Computed values

Task: estimate the OFR2 result for Ca2AuCu in Amm2 (remark: doubtful: it includes the strain energy of another functional's geometry).
Answer: ΔE_f -0.46 eV/atom

Q: What does RPA@r2SCAN give for CN in Pnnm?
A: The ΔE_f is 0.45 eV/atom.

Q: What does PBEsol give for BaLaZn2Ge2 in P-3m1?
A: The ΔE_f is -0.61 eV/atom.

Q: What does LDA give for SrZrAu2 in P4/mmm?
A: The ΔE_f is -0.59 eV/atom.